Simulation summary

When the etch step CH2F2(g) → CH2F (on 1 O) + F (on 2 Ga), with the surface's O-Ga formed (CH2F2 breaking its C-F bond) on uncovered (010) surface of beta-phase Ga<sub>2</sub>O<sub>3</sub> (lateral cell size: 1.37 nm²) is calculated with r²SCAN+rVV10 (remark: not checked against measurements; the surface is metastable, as it has a lower form), the forward barrier from the adsorbed state is 1.18 eV, the transition-state energy relative to the separated reactants is 0.30 eV and the reverse activation energy is 2.77 eV.

We ran ωB97M-V//r²SCAN+rVV10 with a CCSD(T) cluster correction on the reaction O-H* + O-GeI3* → (O)2GeI2* + HI (later ligand exchange; following O-H* + GeI4 → O-GeI3* + HI; the grafted Ge is bonded to one O of the surface) on amorphous SiO<sub>2</sub> with 4.1×10¹⁴ OH/cm² (1.45 nm² simulation cell) (remark: r2SCAN+rVV10 missed its lab check on barriers; one patch of a glass that a learned potential made) and found that its activation energy is 1.59 eV and its reverse barrier from the adsorbed products is 0.96 eV.